r²SCAN+rVV10 gives initially clean m-ZrO$_2$($\bar{1}$11) with an adsorbed HBr density of 1.5 × 10¹⁴ cm⁻² (1.33 nm^2 surface supercell) (remark: from a provisional projection) a pre-modification mean ICOHP of the back bonds to Zr that survive, at surface O that becomes bonded to 1 added H of -6.47 eV and a post-modification mean ICOHP of surviving back bonds to Zr at surface O bonded to 1 added H of -3.95 eV.